Relaxed structures from a DFT study of interstitial H in amorphous In-Ga oxide (In:Ga = 3:1)

They can include metastable forms and reference structures, such as a clean host or a free molecule. Learned potentials proposed many of the starting structures, and made any amorphous part.

A periodic cell (Ga18HIn54O108, charge +1), relaxed in r2SCAN:
181
Lattice="13.3473 0 0 0 13.3473 0 0 0 13.3473" pbc="T T T"
In 8.295 12.105 0.048
In 10.192 4.541 0.054
In 5.813 9.86 0.068
O 10.279 0.334 0.194
O 3.599 4.952 0.319
In 8.009 7.067 0.261
O 7.392 0.686 0.43
Ga 5.472 5.27 0.465
O 4.375 0.701 0.82
O 5.757 3.476 0.772
In 10.47 9.989 0.825
O 1.866 1.625 0.922
In 3.73 2.767 0.867
In 1.83 5.873 1.148
In 0.283 11.012 1.06
O 9.432 6.045 1.337
In 2.986 9.136 1.26
O 13.314 6.91 1.377
O 6.867 11.085 1.382
O 11.559 3.914 1.489
O 6.323 6.525 1.501
In 7.406 2.494 1.646
In 0.058 2.565 1.58
O 8.984 8.685 1.744
In 2.651 13.135 1.666
O 9.509 11.676 1.829
O 4.997 9.255 2.038
O 3.286 11.165 2.059
Ga 10.432 13.317 2.148
O 3.061 7.186 2.249
O 11.954 10.098 2.273
O 11.795 1.308 2.439
O 1.259 9.499 2.407
O 1 4.451 2.475
O 0.826 12.33 2.634
O 9.087 1.108 2.847
In 12.42 5.391 2.841
Ga 9.584 7.22 2.772
In 8.088 10.308 2.925
O 3.627 2.993 3.003
O 8.467 3.819 2.952
In 12.948 8.338 3.027
In 5.178 11.271 3.034
In 5.546 7.53 3.135
In 10.356 2.818 3.212
O 6.341 1.687 3.283
O 11.294 7.11 3.315
O 0.91 1.953 3.497
O 4.016 13.246 3.532
Ga 4.593 1.653 3.756
O 11.329 12.517 3.791
In 13.138 0.323 3.927
In 1.958 10.931 3.874
Ga 7.628 5.099 3.991
O 6.849 8.969 3.973
Ga 11.435 10.721 4.049
O 6.944 11.825 3.975
O 5.834 5.574 4.08
O 8.439 6.772 4.116
In 7.639 0.392 4.237
In 1.955 3.527 4.24
O 11.784 3.929 4.182
In 2.423 7.114 4.218
O 0.399 6.683 4.302
O 9.706 10.045 4.302
O 12.829 9.704 4.729
O 3.962 10.907 4.836
O 4.279 7.694 4.947
O 2.769 5.24 5.187
O 2.069 9.118 5.157
O 1.637 12.562 5.232
O 10.13 2.142 5.546
O 4.107 1.662 5.596
O 7.993 4.538 5.684
In 7.546 8.104 5.697
In 3.811 12.858 5.745
Ga 3.921 9.352 5.848
Ga 9.276 10.966 5.83
O 8.804 12.759 5.782
O 12.598 0.856 5.907
In 4.767 5.648 5.904
O 7.233 1.743 6.023
In 11.935 3.149 6.108
O 0.658 3.656 6.178
Ga 0.541 9.26 6.206
Ga 8.637 2.951 6.255
In 0.288 5.815 6.258
O 10.996 11.283 6.39
In 10.758 0.13 6.532
O 5.694 9.331 6.515
O 11.627 5.364 6.592
O 5.703 12.718 6.765
O 6.321 6.813 6.854
O 8.262 9.879 6.857
In 0.585 12.763 7.002
In 5.309 2.256 7.177
O 8.967 7.138 7.218
O 0.422 7.723 7.169
O 5.577 4.288 7.427
O 0.409 10.637 7.392
In 7.61 0.232 7.453
In 7.701 5.394 7.629
Ga 10.697 6.542 7.581
O 3.407 9.428 7.698
In 6.313 10.864 7.689
O 3.801 6.38 7.793
O 2.743 12.419 7.837
O 8.826 3.626 7.944
O 9.564 0.637 8.186
O 1.028 1.174 8.226
In 5.088 8.096 8.19
O 11.233 8.291 8.169
O 11.926 2.722 8.322
O 0.761 5.349 8.314
In 11.853 10.646 8.251
O 12.163 12.765 8.272
In 0.762 3.297 8.384
O 3.721 2.099 8.584
In 8.984 8.867 8.6
O 6.483 1.45 8.813
Ga 2.286 6.208 8.82
Ga 2.668 0.619 8.876
Ga 3.237 10.871 8.861
O 7.612 12.017 8.886
O 6.91 8.88 9.111
O 10.39 5.6 9.19
In 13.083 7.945 9.24
H 7.093 2.05 9.289
In 4.988 5.168 9.346
O 4.994 11.223 9.32
O 10.074 10.667 9.395
In 10.276 3.484 9.459
In 12.582 0.972 9.589
O 7.083 5.796 9.634
O 1.696 7.627 9.77
In 9.543 12.653 9.793
O 2.957 4.848 9.918
O 4.678 7.421 10.213
O 12.654 9.894 10.195
O 0.43 2.655 10.428
O 2.371 10.343 10.374
O 8.624 2.759 10.549
O 9.432 8.104 10.496
In 6.254 12.464 10.461
O 2.957 0.378 10.636
In 4.366 2.107 10.644
O 5.587 3.747 10.694
Ga 10.424 6.546 10.769
In 6.755 7.584 10.789
O 10.886 0.617 10.897
O 12.249 6.938 10.926
O 0.1 13.084 11.071
In 2.929 8.401 11.233
In 10.733 9.656 11.214
O 5.755 0.87 11.44
In 7.512 4.322 11.353
O 8.265 13.014 11.371
O 11.152 3.802 11.55
In 0.759 11.112 11.462
Ga 12.841 3.266 11.915
In 2.349 4.702 11.853
O 9.229 5.802 11.972
O 3.014 2.7 12.127
In 1.604 0.912 12.199
In 9.02 1.483 12.183
O 6.522 5.864 12.367
O 5.973 11.755 12.431
Ga 11.856 0.023 12.474
O 1.863 6.796 12.467
O 7.183 8.608 12.506
O 9.436 10.642 12.484
In 13.211 7.673 12.717
O 3.999 9.06 12.819
O 12.867 1.631 12.915
O 11.348 8.582 12.913
O 0.996 9.501 12.911
O 0.612 4.289 12.958
O 12.178 11.582 12.976
Ga 5.72 0.165 13.128
O 1.645 12.304 13.205
O 8.555 3.232 13.289

A periodic cell (Ga18HIn54O108, charge +1), relaxed in HSE06:
181
Lattice="13.3473 0 0 0 13.3473 0 0 0 13.3473" pbc="T T T"
In 10.174 4.536 0.041
In 8.28 12.087 0.043
In 5.804 9.844 0.071
O 10.283 0.351 0.187
O 3.588 4.95 0.346
In 7.983 7.045 0.255
O 7.381 0.673 0.431
Ga 5.461 5.258 0.479
O 4.366 0.696 0.802
O 5.737 3.47 0.803
In 10.463 9.98 0.816
O 1.861 1.618 0.94
In 3.72 2.757 0.885
In 1.821 5.895 1.146
In 0.288 11.024 1.067
O 9.411 6.045 1.32
In 3 9.137 1.295
O 13.315 6.923 1.368
O 6.876 11.047 1.369
O 11.555 3.928 1.467
O 6.294 6.538 1.491
In 7.389 2.487 1.65
In 0.047 2.571 1.564
O 8.992 8.685 1.747
In 2.665 13.125 1.666
O 9.504 11.673 1.804
O 5.004 9.245 2.058
O 3.302 11.161 2.069
Ga 10.424 13.317 2.13
O 11.959 10.077 2.245
O 3.021 7.199 2.26
O 11.779 1.325 2.42
O 1.262 9.522 2.409
O 0.984 4.468 2.456
O 0.846 12.339 2.648
In 12.41 5.391 2.822
Ga 9.586 7.213 2.76
O 9.093 1.105 2.855
O 8.454 3.809 2.95
In 8.094 10.305 2.921
O 3.609 2.953 3.021
In 12.962 8.335 3.02
In 5.185 11.265 3.038
In 10.343 2.824 3.172
In 5.578 7.535 3.153
O 6.345 1.672 3.289
O 11.305 7.11 3.273
O 0.846 2.001 3.499
O 4.025 13.231 3.529
O 11.351 12.501 3.723
Ga 4.6 1.631 3.772
In 13.118 0.338 3.895
In 1.982 10.941 3.877
O 6.952 11.834 3.932
Ga 7.652 5.093 4.012
O 6.884 8.954 3.984
Ga 11.436 10.713 3.998
O 5.863 5.59 4.094
O 8.465 6.763 4.123
In 7.651 0.388 4.235
In 1.935 3.55 4.21
O 11.703 3.972 4.165
In 2.426 7.113 4.23
O 0.408 6.684 4.31
O 9.711 10.075 4.295
O 12.801 9.686 4.717
O 3.983 10.888 4.831
O 4.276 7.691 4.947
O 2.795 5.229 5.157
O 2.064 9.125 5.158
O 1.696 12.539 5.256
O 4.157 1.61 5.616
O 10.137 2.143 5.588
O 8.011 4.522 5.699
In 7.555 8.1 5.713
Ga 9.292 10.97 5.836
In 3.836 12.828 5.753
O 8.809 12.757 5.77
O 12.602 0.801 5.877
In 4.773 5.648 5.896
Ga 3.927 9.346 5.854
O 7.245 1.723 6.035
In 11.893 3.206 6.082
O 0.606 3.684 6.142
Ga 0.523 9.267 6.192
Ga 8.634 2.934 6.291
In 0.273 5.842 6.268
O 10.987 11.31 6.42
O 5.701 9.312 6.53
In 10.765 0.142 6.554
O 11.627 5.387 6.61
O 6.326 6.803 6.848
O 5.721 12.654 6.763
O 8.28 9.87 6.856
In 0.595 12.772 6.984
In 5.322 2.245 7.189
O 8.964 7.137 7.239
O 0.407 7.74 7.174
In 7.605 0.188 7.439
O 5.568 4.275 7.4
O 0.385 10.649 7.366
In 7.704 5.399 7.625
Ga 10.696 6.559 7.603
O 3.427 9.435 7.701
In 6.314 10.832 7.715
O 3.821 6.366 7.814
O 2.743 12.424 7.869
O 8.812 3.638 7.972
O 9.546 0.596 8.185
O 1.032 1.195 8.205
In 5.088 8.084 8.192
O 11.235 8.296 8.179
O 11.893 2.723 8.299
In 0.69 3.294 8.342
O 0.826 5.326 8.279
In 11.855 10.684 8.26
O 12.193 12.785 8.273
O 3.757 2.082 8.605
In 8.992 8.875 8.608
O 6.505 1.425 8.787
Ga 2.304 6.212 8.849
Ga 2.659 0.638 8.879
Ga 3.24 10.871 8.871
O 7.602 11.999 8.901
O 6.919 8.858 9.109
O 10.403 5.606 9.203
In 13.087 7.986 9.246
H 7.1 2.032 9.26
In 4.992 5.122 9.315
O 4.998 11.208 9.334
O 10.081 10.683 9.4
In 10.281 3.503 9.469
In 12.594 0.967 9.599
O 7.047 5.801 9.626
O 1.688 7.631 9.779
In 9.53 12.655 9.806
O 2.998 4.896 9.971
O 4.661 7.479 10.219
O 12.649 9.919 10.188
O 0.385 2.672 10.387
O 2.363 10.346 10.379
O 9.458 8.118 10.489
In 6.254 12.439 10.468
O 2.92 0.417 10.644
O 8.654 2.777 10.581
In 4.355 2.101 10.667
O 5.614 3.709 10.651
Ga 10.434 6.559 10.775
In 6.714 7.58 10.784
O 10.896 0.6 10.888
O 12.256 6.969 10.925
O 0.111 13.087 11.082
In 2.924 8.416 11.243
In 10.735 9.663 11.207
In 7.509 4.328 11.328
O 5.722 0.829 11.426
O 8.263 13.021 11.38
In 0.76 11.122 11.471
O 11.16 3.826 11.554
Ga 12.845 3.276 11.9
In 2.364 4.71 11.879
O 9.224 5.804 11.961
O 3.02 2.708 12.147
In 1.606 0.902 12.226
In 9.011 1.478 12.198
O 6.514 5.829 12.373
O 5.987 11.739 12.437
Ga 11.857 0.034 12.473
O 1.862 6.809 12.478
O 7.15 8.573 12.505
O 9.45 10.652 12.48
In 13.211 7.694 12.717
O 3.973 9.085 12.842
O 12.88 1.644 12.902
O 0.62 4.292 12.934
O 11.354 8.603 12.899
O 0.967 9.522 12.902
O 12.197 11.614 12.999
Ga 5.716 0.152 13.122
O 1.655 12.306 13.22
O 8.558 3.212 13.311
